Al–N–O glass (42.9 at.% Al, 14.3 at.% N and 42.9 at.% O), point defect Ga<sub>Al</sub>, mean over sites, Fermi level at the valence band's top, against α-Ga and fcc Al; r2SCAN meta-GGA (remark: the same calculation in HSE06 failed its lab check in oxides; a learned potential made the glass); formation energy in charge state +1: 2.41 eV; formation energy in charge state 0: 2.78 eV; formation energy in charge state -1: 6.87 eV; formation energy in charge state -2: 9.33 eV
Si–O glass (33.3 at.% Si and 66.7 at.% O), point defect Sb<sub>Si</sub>, mean over sites, Fermi level at the valence band's top, against rhombohedral Sb and Si; r2SCAN meta-GGA (remark: the same calculation in HSE06 failed its lab check; a learned potential made the glass); formation energy in charge state +1: 4.53 eV; formation energy in charge state 0: 6.34 eV; formation energy in charge state -1: 9.01 eV